- reaction Si2H6* → 2 SiH3* on Ru/Si-terminated CsCl-type RuSi(110) precovered with 7.2 Cl per nm², 0.97 nm² surface supercell: optB88-vdW//rev-vdW-DF2 (remark: not checked against measurements; the surface itself rearranges; the layer rearranges into a higher form than its reference, and a lower one may exist) reaction energy (each species adsorbed separately) -0.07 eV
- the reaction Hf(CH3O)(MeCp)2(NH2)* + H* → Hf(MeCp)2(NH2)* + CH3OH* on Hf/N-terminated HfN(100): r²SCAN+rVV10//rev-vdW-DF2 (remark: this method puts whole depositions too far uphill) reaction energy (each species adsorbed separately) 2.05 eV
- reaction AlH2(acac)* → AlH(acac)* + H* on Al/Cu-terminated θ-CuAl2(101), acac: acetylacetonate: rev-vdW-DF2 (remark: this method puts whole depositions too far uphill) reaction energy (each species adsorbed separately) -0.29 eV
- adsorbed NiCl₂ + adsorbed Al → adsorbed AlCl + adsorbed NiCl on Al-terminated Ni₂Al₃(101̄1): rev-vdW-DF2 (remark: this method puts whole depositions too far uphill) reaction energy (each species adsorbed separately) 0.08 eV
- *CH₃CH(CH₃)CH₃ → *CH₃C(CH₃)CH₃ + *H on NiAl(100) (Al-terminated): RPBE//rev-vdW-DF2 (remark: not checked against measurements) reaction energy (each species adsorbed separately) -0.06 eV
- Si(110) with a single hydrogen atom chemisorbed on each first-layer silicon atom, etch step (*Si)Si(OH)3 + H2O2(g) → *Si(OH) + Si(OH)4(g) (H2O2 breaking the last Si-Si back bond; once the site has reacted with 2 H2O), 1.25 nm² supercell: rev-vdW-DF2//r²SCAN+rVV10 (remark: not checked against measurements; may include the relief of strain in an etched pit) reaction energy (from the separated reactants to the separated products) -6.24 eV, reaction energy (from the separated reactants to the adsorbed products, before desorption) -6.89 eV, desorption energy of the gaseous product 0.65 eV
- hydroxylated TiO₂ (anatase) (001), 4.7 terminal OH/nm^2, reaction O-TiCl3* + O → O-TiOCl2* + Cl (ligand's substitution by a radical; following O-H* + TiCl4 → O-TiCl3* + HCl; the grafted Ti is bonded to one O and one OH of the surface), surface cell area 1.28 nm²: ωB97M-V//r²SCAN+rVV10 (remark: not checked against measurements) reaction energy (from the separated reactants to the separated products) -0.10 eV
- *CH₃C(O)O → *CH₂C(O)O + *H over Rh(100): RPBE//rev-vdW-DF2 (remark: not checked against measurements) reaction energy (each species adsorbed separately) 0.53 eV
- otherwise hydrogen-terminated diamond(110), reaction SiH2(g) → SiH2* (addition to dangling bonds; the Si atom bridges the two sites) at two bonded surface atoms (bare C and bare C), surface cell area 1.07 nm²: r²SCAN+rVV10 (remark: not checked against measurements; a structure isn't fully relaxed) reaction energy (from the separated reactants to the product) -3.27 eV
- otherwise clean Ge (001)-2×1 surface with −3.0% in-plane lattice strain, reaction SiH2* → SiH* + H* (decomposition of an adsorbed fragment; the group's H moves to a surface Ge atom that is bonded to its site) bridging neighbouring atoms of two dimers in one row (Ge and Ge), surface cell area 2.41 nm²: r²SCAN+rVV10 (remark: not checked against measurements; a state with two lone dangling bonds may have a lower, spin-polarized form) reaction energy 0.48 eV
- *CH₂C(CH)N → *CHC(CH)N + *H on the Co/Si-terminated CoSi₂(110) facet: r²SCAN+rVV10//rev-vdW-DF2 (remark: not checked against measurements) reaction energy (each species adsorbed separately) 0.28 eV
- Ru(101̄0) bearing 1.1 terrace F per nm², etch step *Ru + *F → RuF(g) (the Ru is an adatom, and takes F from the terrace), surface unit cell of 0.92 nm²: r²SCAN+rVV10 (remark: not checked against measurements; r2SCAN+rVV10's magnetism here may be an artefact; the open-shell product is less sure) reaction energy (to the separated products) 5.94 eV, desorption energy of the gaseous product 5.89 eV, desorption energy of the gaseous product (from its lowest adsorbed form found) 6.24 eV
- bare (0001)-oriented α-Al₂O₃ substrate, reaction SiH3* → SiH2* + H* (further dissociation; following SiH3(NiPr2) → SiH3* + NiPr2*; the grafted Si is bonded to one O of the surface), surface cell area 1.37 nm²: RPBE//r²SCAN+rVV10 (remark: not checked against measurements) reaction energy -0.34 eV, reaction energy (to the product, at the best site found) -0.61 eV
- splitting of H₂* into 2 H* on IrAl(110) terminated by both Al and Ir, with N(CH₃)₂ precoverage of 2.9 per nm², 1.02 nm² surface supercell: optB88-vdW//rev-vdW-DF2 (remark: not checked against measurements) reaction energy (each species adsorbed separately) -1.24 eV
- reaction Co(acac)2* → Co(acac)* + acac* on Al/Co-terminated CoAl(110), acac: acetylacetonate: r²SCAN+rVV10//rev-vdW-DF2 (remark: this method puts whole depositions too far uphill; the energy of spin polarization is rev-vdW-DF2's; the program warned about an electronic state; may be bound too weakly, as this method favours another spin; the slab's lower magnetic state isn't used) reaction energy (each species adsorbed separately) 0.06 eV
- reaction SiH2SiH2* → 2 SiH2* on Ni-terminated δ-Ni2Si(100) (axes b < a < c) precovered with 2.9 PF3 per nm², 1.05 nm² surface supercell: r²SCAN+rVV10//rev-vdW-DF2 (remark: not checked against measurements; the layer rearranges into a higher form than its reference, and a lower one may exist) reaction energy (each species adsorbed separately) 0.09 eV
- CH₃CH₂CH₂* dissociation to CH₃CH₂CH* + H* on the (110) face of Al-terminated D0₂₃ (ZrAl3-type) ZrAl₃: r²SCAN+rVV10//rev-vdW-DF2 (remark: not checked against measurements) reaction energy (each species adsorbed separately) -0.16 eV
- amorphous La₂O₃ network, reaction La-O + H2O → La-OH + H-O of one molecule with one La-O bond, mean value for 2 representative bonds: r²SCAN on r²SCAN+rVV10 geometries (remark: the same calculation in r2SCAN+rVV10 missed its lab check on reaction energies; a learned potential made the glass; the search is unsure in glasses with a metal; many such bonds gave no path; at some sites the attacked bond doesn't fully break; at some sites the search may have missed a lower form) reaction energy (from the free gas and the empty glass, negative if favourable) -0.87 eV
- amorphous HfSiO₄ network, reaction Si-O + HCl → Si-Cl + H-O of one molecule with one Si-O bond, mean value for 3 representative bonds: r²SCAN+rVV10 (remark: this method missed its lab check on reaction energies; a learned potential made the glass; the search is unsure in glasses with a metal; many such bonds gave no path; at some sites the attacked bond doesn't fully break) reaction energy (from the free gas and the empty glass, negative if favourable) 1.12 eV
- OH-containing amorphous SiO₂ (OH/Si molar ratio 1/6, cell composition Si₃₆O₇₅H₆), reaction Si-OH + HBr → Si-Br + H2O of one molecule with one Si-OH bond, single reaction site chosen for low E_product, 1.62 Å bond, first shell of attacked Si: 4 O, of leaving O: 1 H and 1 Si, θ(Si–O–H) = 118°: r²SCAN+rVV10 (remark: this method missed its lab check on reaction energies; the glass is a bond-switching model) reaction energy (from the free gas and the empty glass, with the by-product removed to the gas, negative if favourable) 0.18 eV
- organosilicate glass (SiCOH) with CH2 as a quarter of its bridges (modelled as Si32C16O48H32), reaction Si-O + CH3OH → Si-OCH3 + H-O of one molecule with one Si-O bond, lowest found in a search over such bonds: PBE0-D3(BJ) on r²SCAN+rVV10 geometries (remark: the same calculation in r2SCAN+rVV10 missed its lab check on reaction energies; the glass is a bond-switching model) reaction energy (from the free gas and the empty glass, negative if favourable) -0.20 eV
- m-HfO₂(1̄11) surface, adsorbate-free, reaction InMe2* → InMe* + Me* (further dissociation; following InMe3 → InMe2* + Me*; the grafted In is bonded to two O of the surface), 1.31 nm² surface cell: RPBE//r²SCAN+rVV10 (remark: not checked against measurements) reaction energy 1.34 eV
- Al(N(CH₃)₂)3 → Al(N(CH₃)₂)2 + N(CH₃)₂ (all species adsorbed, RuAl(110), Al/Ru termination): RPBE//rev-vdW-DF2 (remark: this method puts whole depositions too far uphill) reaction energy (each species adsorbed separately) 0.27 eV
- amorphous AlN network, reaction Al-N + CH3OH → Al-OCH3 + H-N of one molecule with one Al-N bond, attack at Al 4-fold coordinated by N, leaving N 3-fold coordinated by Al at 116° and 136° to the reacting bond, one 1.83 Å bond chosen for low product energy: r²SCAN+rVV10 (remark: this method missed its lab check on reaction energies; a learned potential made the glass; other bonds change too; the search is unsure in glasses with a metal; the molecule falls apart with no barrier) reaction energy (from the free gas and the empty glass, negative if favourable) 1.03 eV